DFT results

formula  space group  system  method  result
Zn$_{2}$SiGeP$_{2}$Sb$_{2}$  P1, triclinic  1:1 superlattice  HSE06  calculated E$_{gap}$ 1.25 eV
MgHfZrIn  Pmmm  2 + 2 superlattice  PET-OMAD-S (machine-learned potential)  G$_{Hill}$ 36.70 GPa; Young's modulus (Voigt–Reuss–Hill average) 95.87 GPa; Poisson's ratio ν$_{H}$ in the Hill approximation 0.306; polycrystalline P-wave velocity 4.017 km/s; speed of sound (shear waves, polycrystal) 2.124 km/s; θ$_{D}$ from elastic constants 256.8 K
TiMoCu  P4/nmm, tetragonal  -  EAM (force field)  G$_{Hill}$ 67.00 GPa; Young's modulus (Voigt–Reuss–Hill average) 173.4 GPa; single-crystal elastic constant C11 213.3 GPa; single-crystal elastic constant C12 112.7 GPa; single-crystal elastic constant C13 107.9 GPa; single-crystal elastic constant C33 185.6 GPa
MAX-phase Ti$_{2}$GaC  -  -  r2SCAN  cell volume per atom 13.6 Å^3/atom